Calculated properties

Within PBEsol, Al3Ga2InSb6 (#156) is found to have a volume of 29.8 Å³/atom. iron disilicide (#225) ((001)-plane biaxial strain: +3.6%, cell clamped out of plane) was studied in WC (remark: doubtful: differences from other cells or methods may come from unequal k-meshes, smearings or other settings; without LO-TO splitting), where its highest zone-center phonon frequency equals 276 cm-1. Within r2SCAN, PdPtAgGa (I4/mmm) (+2% biaxial strain in the (001) plane) is found to have a lowest optical phonon at the zone centre (negative if imaginary) of 76.74 cm⁻¹. AlIn2LuS2Se4 (#1) was studied in r2SCAN, where its hole mass (harmonic mean over directions) equals 0.737 m_e, its highest zone-centre vibration of the computed cell equals 303.2 cm⁻¹ and its energy of mixing from In2LuAlS6 and In2LuAlSe6 in the R3 structure equals 8.671 meV/atom. Pt6GaSb (Fm-3m) was studied in r2SCAN (remark: without LO-TO splitting), where its highest zone-center phonon frequency equals 193 cm-1. Rb4SnP2 (R-3m) was studied in HSEsol, where its theoretical band gap equals 0.00 eV. CuZn3Te4 (P-43m) (+1% biaxial strain in the (110) plane) was studied in PBEsol (remark: without LO-TO splitting), where its highest zone-center phonon frequency equals 186 cm-1. Within PBEsol, SbSr (#71) is found to have a theoretical band gap of 0.00 eV. Within PBEsol, GaB4As3PSb (P1) (-1.6% uniaxial strain along [100]) (remark: without LO-TO splitting) is found to have a highest zone-center phonon frequency of 705 cm-1. Within r2SCAN-L, MoNbO9W (#156) is found to have a density of states within about 0.4 eV of the Fermi level of 0.431 states/eV per atom and a largest spin moment on one atom of 0.000 μB. Within HSE06, Hf2GeN (P63/mmc) (-2.4% biaxial strain in the (0001) plane) (remark: without LO-TO splitting) is found to have a highest zone-center phonon frequency of 567 cm-1. Au2BaSeSiTe3 (#1) (uniaxial strain ε = +1.6% along [100]) was studied in r2SCAN, where its energy relative to the unstrained cell equals 0.573 meV/atom and its uniaxial stress, positive in tension equals 0.348 GPa.